Computed values

SrAg5 (F-43m), at 0.5 GPa | r²SCAN+D3(BJ)+SOC (remark: doubtful) | density of states within about 0.2 eV of the Fermi level 0.480 states/eV per atom
TiPtCuIn (F-43m) | DFT-LDA | density of states within about 0.2 eV of the Fermi level 0.425 states/eV per atom | mean Fermi velocity 2.922 10⁵ m/s
Li4CuNF2 (Immm) | DFT-LDA | volume 11 Å³ per atom
zinc-blende aluminum phosphide, -0.8% biaxial strain in the (111) plane | MGGAC | calculated smallest direct gap 4.420 eV [expt.: unstrained AlP (F-43m): smallest direct gap = 3.56 eV (300 K)]